Simulation summary

[r²SCAN ΔSCF on r²SCAN+rVV10 geometries] O(2×1)/Mo(110) with threefold-hollow adsorption at θ_O = 0.5, Cl atom (in Cl3Hf; bonded to Hf, and to Mo of the surface) of the adsorbed product of the step HfCl4 → HfCl3* + Cl*, coverage 0.89 per nm² (remark: not checked against measurements; the product may have lower forms): Cl 2p3/2 core-electron binding energy shift (ΔCEBE) relative to Cl bound to Hf in an isolated HfCl4 molecule once the adsorbate-free substrate's work function is added = -1.90 eV, initial-state contribution to the Cl 2p3/2 core-level shift relative to Cl bonded to Hf in gas-phase HfCl4, with the work function of the adsorbate-free surface added = 0.55 eV, final-state contribution to the Cl 2p3/2 core-level shift relative to Cl bonded to Hf in gas-phase HfCl4, with the work function of the adsorbate-free surface added = -2.45 eV
[r²SCAN-D4/SMD//B3LYP-D4] Ge–O bond breaking by HCl(aq) in the oxide of SiGe modeled as a Ge(OH)3-OSiH3 cluster, 3 further explicit waters, etchant at 1 mol/L, its parts already together, associative path (remark: this method missed its lab check; the change with temperature is unreliable): decadic logarithm of the Eyring–Polanyi rate per bond in s⁻¹ at 80 °C with the pre-formed etchant complex at 1 mol dm⁻³ = 6.2
[rev-vdW-DF2//r²SCAN+rVV10] OH-terminated α-Al2O3(0001) with a bridging-OH coverage of 15.3 per nm², reaction O-H* + RuCp2 → O-Ru(C5H5)* + CpH (first ligand exchange), 1.37 nm² cell (remark: not checked against measurements): pre-reaction adsorption energy, negative when bound = -0.69 eV, E(separated products) − E(separated reactants) = 1.68 eV, overall reaction energy at the best site found, separated reactants to separated products = 1.46 eV, reaction energy from separated reactants to adsorbed products, before desorption = 2.52 eV
[rev-vdW-DF2//r²SCAN+rVV10] W(110) (clean surface), reaction Hf(NMe2)4 → C8H23HfN4* + H* (by C-H scission; Hf(NMe2)4 = tetrakis(dimethylamido)hafnium) at a full inhibitor layer of methanesulfonic acid (bound by MeSO3H → CH3SO3* + ½ H2; 6.1 per nm²), less one molecule per cell,, 1.48 nm² cell (remark: not checked against measurements; a lower path may exist; an unconfirmed saddle; its electronic state is in doubt; the inhibitors move aside, over an unknown barrier): E_a from the adsorbed state = 1.81 eV